First-principles data

r2SCAN+rVV10 predicts that a free-standing (011) film of 8 cation layers cut from polar orthorhombic (Pca21) HfO2 (polar axis c, with 1 × (O²⁻ added on the positive face and O²⁻ taken off on the negative face) per 37 Å² cell) (remark: the same calculation in HSE06 missed its lab check; it may have no barrier to the lower form; only metastable; the k-mesh can miss a band edge) has an ionisation potential from the bulk valence band maximum at the positively polarised face of 7.36 eV and a bulk-based ionization potential (IP) of the negative polar face of 5.68 eV.
one-shot HSE06 on r2SCAN+rVV10 orbitals and geometries predicts that a free-standing (001) film of 6 cation layers cut from tetragonal (P42/nmc) Hf0.5Zr0.5O2 (indexed on a 3.6 × 3.6 × 5.2 Å cell, Hf and Zr in alternate planes, with 2 × (O replaced by NH) on each face per 26 Å² cell) (remark: not checked against measurements; it may have no barrier to the lower form; sensitive to the arrangement of H; only metastable; the k-mesh can miss a band edge) has an energy from the valence band maximum to the vacuum level (average of both surfaces) of 5.05 eV, an electron affinity E_vac − E_C (avg. of both sides) of 1.33 eV and a computed VBM–CBM gap (counting any surface states) of 3.72 eV.